## IrV2C in P6_3/mmc, #194
DFT (r2SCAN) results
mean Bader atomic volume of vanadium: 8.4 Å³
mean Bader atomic volume of iridium: 18.9 Å³
mean Bader atomic volume of carbon: 9.9 Å³

## CrKRb2H6 in Fm-3m, #225
DFT (r2SCAN) results
mean Bader atomic volume of rubidium: 27.8 Å³
mean Bader atomic volume of potassium: 20.9 Å³
mean Bader atomic volume of chromium: 11.4 Å³
mean Bader atomic volume of hydrogen: 12.4 Å³

## VSe3 in P2_1/m, #11
r2SCAN+rVV10 results
mean Bader atomic volume of vanadium: 10.0 Å³
mean Bader atomic volume of selenium: 24.9 Å³

## In6LaSr in P4/mmm, #123
DFT (r2SCAN) results
mean Bader atomic volume of strontium: 19.1 Å³
mean Bader atomic volume of lanthanum: 24.1 Å³
mean Bader atomic volume of indium: 29.5 Å³

## C11H16Cl2CuN4 in P-1, #2
r2SCAN+rVV10 results
mean Bader atomic volume of nitrogen: 11.5 Å³
mean Bader atomic volume of hydrogen: 6.0 Å³
mean Bader atomic volume of copper: 12.1 Å³
mean Bader atomic volume of carbon: 9.4 Å³
mean Bader atomic volume of chlorine: 29.3 Å³

## Cu2Ba3 in P4/mbm, #127
DFT (r2SCAN) results
mean Bader atomic volume of barium: 37.5 Å³
mean Bader atomic volume of copper: 35.0 Å³

## Sn4Ir2Sr3 in C2/m, #12
DFT (r2SCAN) results
mean Bader atomic volume of strontium: 20.3 Å³
mean Bader atomic volume of iridium: 28.2 Å³
mean Bader atomic volume of tin: 32.0 Å³

## Cr4BeCuS8 in F-43m, #216
DFT (r2SCAN) results
mean Bader atomic volume of copper: 13.2 Å³
mean Bader atomic volume of beryllium: 2.3 Å³
mean Bader atomic volume of chromium: 9.4 Å³
mean Bader atomic volume of sulfur: 22.6 Å³

## AgZr2La in P4mm, #99
DFT (r2SCAN) results
mean Bader atomic volume of lanthanum: 27.2 Å³
mean Bader atomic volume of zirconium: 22.9 Å³
mean Bader atomic volume of silver: 25.6 Å³

## C16H13Cl2FN2OS in P-1, #2
r2SCAN+rVV10 results
mean Bader atomic volume of fluorine: 15.9 Å³

## LaInTe2 in R-3m
r2SCAN+rVV10 results
mean Bader atomic volume of lanthanum: 24.0 Å³
mean Bader atomic volume of indium: 30.7 Å³
mean Bader atomic volume of tellurium: 45.7 Å³

## Zr2Te3 in C2/m, #12
r2SCAN+rVV10 results
mean Bader atomic volume of zirconium: 15.7 Å³
mean Bader atomic volume of tellurium: 36.4 Å³

## Pb2MgLi6 in P-3m1, #164
DFT (r2SCAN) results
mean Bader atomic volume of lithium: 4.1 Å³
mean Bader atomic volume of magnesium: 12.4 Å³
mean Bader atomic volume of lead: 65.9 Å³

## C8H11ClOPtS in P-1, #2
r2SCAN+rVV10 results
mean Bader atomic volume of platinum: 23.1 Å³
mean Bader atomic volume of hydrogen: 6.3 Å³
mean Bader atomic volume of carbon: 11.4 Å³
mean Bader atomic volume of oxygen: 19.9 Å³
mean Bader atomic volume of sulfur: 10.1 Å³
mean Bader atomic volume of chlorine: 27.5 Å³

## FePbCa2Cl8 in P2/m, #10
r2SCAN+U+rVV10 results
mean Bader atomic volume of calcium: 13.2 Å³
mean Bader atomic volume of lead: 24.2 Å³
mean Bader atomic volume of iron: 11.2 Å³
mean Bader atomic volume of chlorine: 31.9 Å³

## Sn4Pt3MnBa2 in P-4m2, #115
DFT (r2SCAN) results
mean Bader atomic volume of barium: 25.8 Å³
mean Bader atomic volume of manganese: 17.0 Å³
mean Bader atomic volume of platinum: 27.8 Å³
mean Bader atomic volume of tin: 23.5 Å³